monoclinic FeSbTe (P2₁/c) / AM05 / mh* (harmonic average over directions): 0.860 m_e